## Al_4/O-TiN(111) (full O layer on the next N sites), adsorbed without reacting with the surface
GGA-PBEsol results
remark: the same calculation in r2SCAN+rVV10 missed its lab check; a larger cell may hold a lower, longer shape; an idealized termination
energy of the heaped or upright form less the flat-lying form: -0.29 eV

## ZnInGaO4 (R3m), Ta on In's site, ordered model, charge +2, no free-carrier scattering, 1e20 defects/cm³, averaged over directions
HSE06 (partly with r2SCAN force constants) + T-matrix and Boltzmann transport results
remark: the same calculation in r2SCAN missed its lab check on dopants that give free carriers; the defect's scattering is probably a little low; the real, disordered material conducts heat much less well; probably a little high, from the phonon mesh
relative decrease in lattice thermal conductivity κ$_L$ at room temperature: 20 %
added lattice thermal resistivity Δ(1/κ$_L$) at room temperature: 10 m K/kW